Simulation summary

formula  symmetry  method  interband ε2 (0.5 eV)  interband ε2 (0.75 eV)  interband ε2 (1 eV)  interband ε2 (1.25 eV)  interband ε2 (1.5 eV)  interband ε2 (2 eV)
TiCu<sub>2</sub>Si<sub>2</sub>  I4/mmm  r2SCAN  63  43  37  31  28  24